Crystal  Space group  System  Functional  Remark  CBM effective mass [m_0]
CsLiHgSe2  I-4m2, #119  -  HSE12s  -  0.19
Mo5S3Se7  Cm, #8  sheet, 2 monolayers  rVV10  -  0.56
Mg3S2Te  Cm, #8  -  HSE06 hybrid DFT  -  0.25
Pb3S2I2  C2/m, #12  -  HISS+SOC  -  0.28
ThOHCl  R-3m, #166  sheet, 1-layer  HSE06+D3(BJ)  -  4.34
Ca2PbI6  P-31m, #162  sheet, 1-layer  DFT-LDA  -  0.77
Pt2SSe2Te  P21  sheet, 2 layers  rVV10  -  0.60
Au2AsPO8  C2  -  HSE06 hybrid DFT  -  2.97
Sn4PtS10  C2/m, #12  -  r²SCAN+D3(BJ)  doubtful  0.58
HfPt2S6  R-3, #148  -  optB88-vdW  -  1.06
In3Ga2P5  I-4m2  -  DFT (PBEsol)  -  0.07
Pb2CdSe2Te  P-3m1, #164  -  LAK  doubtful  0.19